[DD-r2SCAN] wurtzite AlN, Al-site Au, μ_tot(q = -1) = 1 μB, μ_tot(q = -2) = 0 μB (remark: such values missed their lab check): lattice relaxation energy in charge state -1, starting from the relaxed structure of charge state -2 = 0.69 eV, HR factor, q = -1, starting at the q = -2 geometry = 23, effective vibrational energy ħΩ of the charge -1 state along the -1/-2 configuration coordinate = 23 meV, lattice relaxation energy in charge state -2, starting from the relaxed structure of charge state -1 = 0.75 eV, HR factor, q = -2, starting at the q = -1 geometry = 27, effective vibrational energy ħΩ of the charge -2 state along the -1/-2 configuration coordinate = 22 meV
[rev-vdW-DF2] CH3CH2OH adsorbed on Mo(110) precovered with 4.5 N(CH3)2 per nm², 1.12 nm² cell (remark: this method missed its lab check on clean surfaces; the layer rearranges into a higher form than its reference, and a lower one may exist; it binds differently on the clean surface): change in adsorption energy relative to the clean surface (positive = weaker binding) = 0.60 eV
[RPBE-D3(0) on r2SCAN+rVV10 geometries] one He atom on free-standing monolayer 1H-MoSe2 with one Se vacancy in the upper face (remark: r2SCAN+rVV10 missed its lab check on the few such cases measured): adsorption energy E_ads (upper-face physisorbed state, negative if bound) = -0.031 eV
[harmonic transition-state theory on rev-vdW-DF2] H2* → 2 H* on F-precovered Ru(0001) (11.8 F/nm²), in-plane cell area 1.02 nm² (remark: this method missed its lab check on clean surfaces' barriers): log₁₀ of the forward rate constant k_f (s⁻¹) at 200 °C = 4.6, log₁₀ of the forward rate constant k_f (s⁻¹) at 300 °C = 5.5, log₁₀ of the forward rate constant k_f (s⁻¹) at 400 °C = 6.2, log10 k_b (s⁻¹ per site, unit coverages) at 300 °C = 7.6, log10(s_r) at 300 °C, with s_r the reactive sticking coefficient without blocking by the layer = -6.5
[r2SCAN+rVV10] low-cristobalite SiO2(101) (single-silanol coverage: 4.9 nm⁻²), band of the Si-O stretch of OH bonded to Si (mixed with the bend of OH bonded to Si; motion of the slab's own bonds; 10 modes per cell) at the reacting site before the step O-H* + RuCpEt(CO)2 → O-Ru(C5H5)(CO)2* + C2H6, in-plane cell area of 1.6 nm²: d_avg of the bonds involved in the stretching mode = 1.630 Å, bond-projected interatomic force constant in Cartesian coordinates = 26.3 eV/Å², portion of the band attributable to the stated motion = 56 %
[transition-state theory on HSE06-D3(BJ)//r2SCAN+rVV10] bare monoclinic WO3(001), reaction MeOH → OMe* + H* (dissociative adsorption), 1.08 nm² cell (remark: r2SCAN+rVV10 missed its lab check on barriers; the saddle may be that of another motion): log k (base 10, s⁻¹) referenced to the adsorbed state, T = 400 °C = 3.3
[HSE06] Al vacancy near the interface of Al0.5Ga0.5N strained in-plane to the GaN(0001) lattice, depth 4.1 Å in Al0.5Ga0.5N from interface 1, GaN Ga-face (0001) contacting Al0.5Ga0.5N, bonded to 4 N (remark: one site in one model; a metastable level; a broken-symmetry spin state; this method missed its lab check): (+1/0) charge transition level above the VBM of GaN = 0.71 eV, CTL (+1/0) depth below the GaN CBM = 2.50 eV, (+1/0) charge transition level above the VBM of Al0.5Ga0.5N = 0.98 eV, CTL (+1/0) depth below the Al0.5Ga0.5N CBM = 3.17 eV
[RPBE//r2SCAN+rVV10] hydroxylated monoclinic HfO2(-111), with 2.3 terminal OH and 2.3 bridging OH per nm², reaction O-Ti(OiPr)3* + H2O → O-Ti(OH)(OiPr)2* + iPrOH (co-reactant's ligand exchange; following O-H* + Ti(OiPr)4 → O-Ti(OiPr)3* + iPrOH; the grafted Ti is bonded to two O of the surface), 1.31 nm² cell (remark: not checked against measurements): adsorption energy prior to reaction, negative for binding = -0.57 eV, energy of reaction between isolated reactants and isolated products = -0.41 eV, product-complex energy relative to the separated reactants (products adsorbed, not yet desorbed) = 0.90 eV, energy required to desorb the gaseous product = -1.31 eV
[r2SCAN] Ti vacancy in a stack of amorphous HfO2 and amorphous SiO2 between TiN(001) electrodes with 1.7 more O per nm², 4.2 Å inside the electrode from interface 1 (with the amorphous HfO2), at a site bonded to 6 N, 8.6×10¹³ per cm² (remark: one site in one model): shortest N-N distance across the vacancy = 3.08 Å
[r2SCAN] grain-boundary diffusion of F in the bcc W Σ13 (431)[-111] symmetric tilt boundary (remark: this method missed its lab check): relative energy of substitutional F, referenced to the most stable F state there = 0.63 eV, energy penalty for interstitial occupancy by F relative to its most stable state there = 0.00 eV
[r2SCAN] AlSb (aluminum antimonide) (space group F-43m), Fe interstitial, neutral charge state, spin magnetic moment 2 μ_B: Fe-Al bond length (4 nearest Al atoms) = 2.64 Å, Fe–Al bond-stretching stiffness for each of the 4 Al atoms closest to Fe = 1.0 eV/Å², Fe-Sb bond length (6 nearest Sb atoms) = 3.11 Å, Fe–Sb bond-stretching stiffness for each of the 6 Sb atoms closest to Fe = 0.5 eV/Å²
[r2SCAN ΔSCF on r2SCAN+rVV10 geometries] bare Cu(111), surface Cu atom (bonded to H and 9 Cu; level with the adsorbate-free surface's top heavy atom; one of 2 alike) beside the adsorbed product of the step NH2* → NH* + H* (earlier: NH2 is adsorbed alone), coverage 1.14 per nm² (remark: the product may have lower forms): binding energy of the Cu 2p3/2 photoemission line (zero at the Fermi level, calibrated using one measured line) = 932.70 eV, Cu 2p3/2 binding energy shift relative to the substrate peak = -0.10 eV, Cu 2p3/2 BE shift from the substrate line (initial-state part only) = -0.12 eV, Cu 2p3/2 final-state shift vs. the substrate line = 0.02 eV